First-principles data

formula & symmetry & system & theory & result \\
\hline
Mo3Pb & Pm-3n & on the lattice of Mo3Sn & N12 & density of states within about 0.2 eV of the Fermi energy 0.633 states/eV per atom \\
NiSiGe & Pmn21 & on the lattice of PtSiGe & HSE06 & density of states within about 0.2 eV of the Fermi energy 0.357 states/eV per atom \\
Mn$_6$SSe$_2$Te$_3$ & Pm & lattice parameters set to Mg$_6$SSe$_2$Te$_3$ values & r²SCAN+rVV10 & net spin moment 2.50 μ_B/atom \\
NaMgBi & F-43m & - & rSCAN & V/N 29.9 Å^3/atom \\
CoPt$_5$ & P4/mmm & - & vdW-DF-C09 & density of states within about 0.2 eV of the Fermi energy 1.413 states/eV per atom; electron spin polarization in an energy window around E$_F$ -9.82 %; largest on-site spin moment 1.931 μB \\
Cs$_2$HgSe & Fm-3m & - & PBEsol & lowest zone-centre optic mode frequency (negative when imaginary) 37.88 cm^-1; one-third of the trace of the high-frequency dielectric tensor 6.726; zero-frequency electronic refractive index (directional average) 2.593; n$_e$ − n$_o$ 0.000 \\
Ba$_4$Se$_3$Te & Pmmm & - & PBEsol & isotropic aggregate V$_S$ 2.033 km s⁻¹; Debye characteristic temperature from elastic data 202.3 K \\
Sc$_2$IrCu & Fm-3m & biaxially strained by +1.6% in the (110) plane & MACE-MPA-0 (machine-learned potential) & energy difference ΔE with respect to the unstrained lattice 4.817 meV per atom; average in-plane stress (tensile positive) 2.750 GPa \\